Computed values

cubic PrAg7O12 in Im-3, No. 204, [110] axis strained uniaxially by +2.25%; SevenNet-l3i5 (machine-learned potential); E(ε) − E(0) -3.379 meV atom⁻¹; uniaxial stress σ (positive in tension) -1.069 GPa
Cr4RuIr4 in Imm2; r²SCAN (remark: doubtful: the average over energy may be far from the value at the Fermi level itself, and can even change the other way); density of states within about 0.2 eV of the Fermi energy 1.080 states/eV per atom
monoclinic In2Al2P3Sb in Cm, No. 8, keeping the Ga2Al2P3Sb lattice; HSE06; calculated smallest direct gap 1.133 eV; modulus of rigidity (Hill average) 36.07 GPa; VRH-averaged elastic modulus E 97.03 GPa; Poisson's ratio νH in the Hill approximation 0.345; longitudinal wave speed cL in a polycrystal 5.745 km/s; shear sound speed (polycrystalline) 2.794 km/s
MgLa2FeO6 in C2/m, at 4 GPa; PBEsol; magnetic moment 0.20 μB per atom